compound & symmetry & theory & spin splitting of the valence band [meV] & spin splitting of the conduction band [meV] \\
\hline
C13H16O & Cc & r2SCAN with spin–orbit coupling & 0.00 & 0.00 \\